{"compound": "Mg2SeS", "space_group": "I-42d", "method": "PBE", "calculated E_g [eV]": 2.86}
{"compound": "Ti2B2Sb", "space_group": "P-6m2", "method": "PBE", "mean atomic volume [Å3/atom]": 12.9}